Simulation summary

Li8Mn2Pd2O11 [P1] was studied in r2SCAN+U, where its closest Mn–O contact distance equals 1.84 Å, its closest Li–O contact distance equals 1.91 Å and its closest Pd–O contact distance equals 2.00 Å.
Within DFT-r2SCAN, tetragonal Ca2Pd5InGe2 [P4/mbm] is found to have a mean Ca Bader volume of 13.2 Å3, a mean Pd Bader volume of 21.3 Å3, a mean In Bader volume of 18.8 Å3 and a mean Ge Bader volume of 15.9 Å3.
Within DFT-r2SCAN, orthorhombic BaAg5In2 [Immm] is found to have an imaginary part of the interband dielectric function at 3 eV of 4.2 and an imaginary part of the interband dielectric function at 5 eV of 4.3.
trigonal CdMnPuO6 [P-31c] was studied in r2SCAN+U, where its formation energy equals -2.02 eV/atom.
tetragonal CdGaAlTe4 [I-4] was studied in r2SCAN+SOC, where its r2SCAN band gap with spin-orbit coupling equals 1.32 eV.
Within DFT-r2SCAN, hexagonal Y4AuC2S [P-6m2] is found to have an elastic tensor component C11 of 178 GPa, an elastic tensor component C12 of 65.4 GPa, an elastic tensor component C13 of 60.2 GPa, an elastic tensor component C33 of 194 GPa and an elastic tensor component C44 of 46.8 GPa.
rhombohedral Sr2Pd6BAs [R-3m] was studied in DFT-r2SCAN, where its absorption cross section per unit volume of a small sphere in water from 400 to 700 nm equals 23 μm²/μm³ and its absorption cross section per unit volume of a small sphere in water from 700 to 1350 nm equals 9.2 μm²/μm³.
orthorhombic CaSn2Se3 [Immm] was studied in r2SCAN+rVV10, where its bulk modulus B equals 54 GPa.
Within DFT-HSE06, orthorhombic CuSbOS [Pbcm] is found to have a calculated Eg^dir of 1.57 eV, a calculated energy gap including spin-orbit interaction of 1.53 eV and a calculated minimum direct band gap with spin-orbit coupling of 1.55 eV.
Within DFT-r2SCAN, hexagonal niobium phosphide (NbP) [P-6m2] is found to have an absorption cross section per unit volume of a small sphere in water from 400 to 700 nm of 10 μm²/μm³ and an absorption cross section per unit volume of a small sphere in water from 700 to 1350 nm of 3.0 μm²/μm³.
Within DFT-r2SCAN, Li3Tb2YSe6 [C2/m] is found to have a mean Li Bader volume of 4.1 Å3, a mean Tb Bader volume of 16.6 Å3, a mean Y Bader volume of 14.9 Å3 and a mean Se Bader volume of 36.5 Å3.
Within DFT-r2SCAN, hexagonal Sr2Pd3Ga [P63/mmc] is found to have a Drude plasma frequency of 3.99 eV, an rms band velocity at the Fermi level of 5.01 ×10⁵ m/s, a product of resistivity and mean free path of 17.0 ×10⁻¹⁶ Ω m², a lowest Drude plasma frequency of 3.35 eV, a maximum plasma frequency of 5.04 eV and a resistivity × MFP along the best axis of 12.3 ×10⁻¹⁶ Ω m².
Within DFT-r2SCAN, tetragonal TiRh2Pt [P4/mmm] is found to have a shear modulus μ of 151 GPa, a Young's modulus (Y) of 379 GPa, a Poisson's ratio of 0.26, a calculated density of 13.1 g/cm³, a bulk modulus of elasticity of 259 GPa and a universal anisotropy index A^U of 0.34.
Within r2SCAN+rVV10, monoclinic Y4PtTe2S [P2/m] is found to have a closest Y–Pt contact distance of 2.77 Å, a closest Y–S contact distance of 2.82 Å and a closest Y–Te contact distance of 3.10 Å.
La2Co2Al [Cmmm] was studied in DFT-r2SCAN, where its formation energy equals -0.13 eV/atom.
trigonal Cs3YTa2O8 [P-3m1] was studied in DFT-r2SCAN, where its electron band mass equals 0.49 m_e.